1. Mo(110) (clean surface), intact adsorbed RuCpEt(CO)2, 0.89 nm⁻² coverage: r²SCAN on r²SCAN+rVV10 geometries Φ (with adsorbate) 3.72 eV
2. Ru(0001), with a full layer of H in fcc hollows, reacted Sn(NMe2)4 (split into C6H18N3Sn (on Ru) and C2H7N (with H from the slab, with no bond to the surface)), coverage 0.99 per nm²: r²SCAN on r²SCAN+rVV10 geometries (remark: other products may be lower) Φ (with adsorbate) 4.09 eV